Computed values

## YSc2InN4 (space group P4mm), -2.25% biaxial strain in the (001) plane, other dimensions held
PET-MAD-S 1.6 (machine-learned potential) results
remark: without LO-TO splitting
highest zone-center phonon: 609 cm-1

## Mg4SSe2Te (space group Pm)
PBE+rVV10L results
calculated smallest direct gap: 1.969 eV

## Ca2BVO6 (space group R3)
PBEsol results
remark: doubtful
hole mass (harmonic mean over directions): 2.766 m_e

## InGa4YN6 (space group Cm)
revPBE results
remark: doubtful: it includes the strain energy of another functional's geometry
formation energy: -0.46 eV/atom

## Cs2RbBiF6 (space group Fm-3m), biaxial ε∥ = +1.6%, (001) plane
optB88-vdW results
calculated band gap: 4.74 eV

## PbCdSeTe (space group R3m), +1.2% biaxial strain in the (10-10) plane
PET-OMat-S (machine-learned potential) results
volume: 29.7 Å³/atom

## Zn4SSe2Te (space group Amm2)
LDA results
remark: without LO-TO splitting
highest zone-center phonon: 294 cm-1

## CdSnO2 (space group P4mm)
HSE06 results
calculated band gap: 0.81 eV

## TiRu3O8 (space group P2/m), biaxial ε∥ = -2%, (001) plane
PBE results
density of states within about 0.4 eV of the Fermi level: 0.622 states/eV per atom

## face-centered cubic Ti
LDA results
elastic constant C44: 57.18 GPa

## In2SeS (space group P3m1), pressure: 4.5 GPa
rev-vdW-DF2 results
hole mass (harmonic mean over directions): 0.280 m_e

## GaAlN2 (space group P3m1)
PBE results
remark: doubtful: it includes the strain energy of another functional's geometry
formation energy: -0.84 eV/atom